First-principles data

We ran r²SCAN and r²SCAN+rVV10 on InAlSb2 in R3m and found that its largest Pockels coefficient is 4.02 pm/V, its largest n3r is 169 pm/V and its largest n3r over the permittivity along the field is 12.4 pm/V.
When As2Ca4S in I-42d, #122 is calculated with r²SCAN, the largest Pockels coefficient is 1.37 pm/V, the largest n3r is 26.5 pm/V and the largest n3r over the permittivity along the field is 1.43 pm/V.
When F2IO2Rb in Pca2_1, #29 is calculated with r²SCAN, the largest Pockels coefficient is 5.50 pm/V, the largest n3r is 23.0 pm/V and the largest n3r over the permittivity along the field is 4.40 pm/V.
When BaLi2O4Si in P6_3cm, #185 is calculated with r²SCAN, the largest Pockels coefficient is 1.30 pm/V, the largest n3r is 6.49 pm/V and the largest n3r over the permittivity along the field is 0.65 pm/V.
When Pb2ZrTiO6 in R3m is calculated with r²SCAN, the largest Pockels coefficient is 20.3 pm/V, the largest n3r is 303 pm/V and the largest n3r over the permittivity along the field is 7.45 pm/V.
We ran r²SCAN on Hf3O8Si in P-43m, #215 and found that its largest Pockels coefficient is 2.05 pm/V, its largest n3r is 18.9 pm/V, its largest n3r over the permittivity along the field is 1.03 pm/V and its refractive index is 2.10.
When half-Heusler CoSbTi is calculated with r²SCAN, the largest Pockels coefficient is 1.51 pm/V, the largest n3r is 120 pm/V, the largest n3r over the permittivity along the field is 4.07 pm/V and the refractive index is 4.294.
We ran r²SCAN and r²SCAN+rVV10 on ordered GeSe0.5S1.5 in Cm, #8 and found that its largest Pockels coefficient is 0.54 pm/V, its largest n3r is 4.24 pm/V and its largest n3r over the permittivity along the field is 0.93 pm/V.
We ran r²SCAN and r²SCAN+rVV10 on Al2GeTe in I-42d and found that its largest Pockels coefficient is 3.01 pm/V, its largest n3r is 95.8 pm/V and its largest n3r over the permittivity along the field is 7.80 pm/V.
When Li2O2 in P-6m2, #187 is calculated with r²SCAN, the largest Pockels coefficient is 1.81 pm/V, the largest n3r is 6.76 pm/V and the largest n3r over the permittivity along the field is 0.89 pm/V.
We ran r²SCAN on AgInMg2S4 in Cm, #8 and found that its largest Pockels coefficient is 2.57 pm/V, its largest n3r is 28.1 pm/V and its largest n3r over the permittivity along the field is 3.08 pm/V.
We ran r²SCAN on α-O2Te in P4_12_12, #92 and found that its largest Pockels coefficient is 0.51 pm/V, its largest n3r is 5.92 pm/V and its largest n3r over the permittivity along the field is 0.30 pm/V.
When huntite-type Al3B4ErO12 is calculated with r²SCAN, the largest Pockels coefficient is 1.36 pm/V, the largest n3r is 7.60 pm/V and the largest n3r over the permittivity along the field is 0.79 pm/V.
We ran r²SCAN and r²SCAN+rVV10 on I4Tl2Zn in P2_1, #4 and found that its largest Pockels coefficient is 8.21 pm/V, its largest n3r is 87.4 pm/V and its largest n3r over the permittivity along the field is 6.80 pm/V.
When AlPSeZn in R3m, #160 is calculated with r²SCAN, the largest Pockels coefficient is 1.85 pm/V, the largest n3r is 32.9 pm/V and the largest n3r over the permittivity along the field is 3.49 pm/V.
We ran r²SCAN and r²SCAN+rVV10 on BiMgPSr2 in Cmc2_1, #36 and found that its largest Pockels coefficient is 2.55 pm/V, its largest n3r is 63.9 pm/V and its largest n3r over the permittivity along the field is 3.97 pm/V.